Simulation summary

CuPCl8 (C2/c) was studied in a learned potential, on a structure that the potential relaxed and DFT didn't, where its volume by a learned potential, on a structure that it relaxed and DFT didn't equals 27.76 Å³ per atom, its formation energy by a learned potential, on a structure that it relaxed and DFT didn't equals -0.627 eV per atom and its energy above rivals by a learned potential, on a structure that it relaxed and DFT didn't equals 62 meV per atom.
HgZn3S4 (I-42m) was studied in DFT-r2SCAN, where its magnetic moment equals 0.0 μB per atom.
Within DFT-r2SCAN, TlVO2F2 (Amm2) is found to have a magnetic moment of 0.0 μB per atom.
anti-NiAs-type MoH was studied in DFT-PBEsol, where its logarithmic mean energy of the phonons that couple equals 25.2 meV, its London penetration depth without defects equals 49 nm, its coherence length without defects equals 237 nm, its spread of the superconducting gap over the Fermi surface equals 28 % and its product of λ and the phonons' mean square energy equals 931 meV².
Within DFT-r2SCAN, HgCa6SI6Cl6 (#148) (temperature: 300) is found to have a share of the heat-carrying phonons' scattering that is by four-phonon collisions at 300 K by the Boltzmann equation in r2SCAN of 12 % and a free path beyond which half of the heat is carried at 300 K by the Boltzmann equation in r2SCAN of 17.5 nm.
Within r²SCAN+rVV10, Ga4GeS4 (#205) is found to have a static dielectric constant of 11.
Within a fit to the RPA's screening (on r²SCAN's bands), Tl2I3Br (C2/m) is found to have an inverse range of the screening of 1.13 Å⁻¹.
Within DFT-r2SCAN, PtGa6Si2O9 (Fm-3m) is found to have a formation energy of -2.0 eV per atom.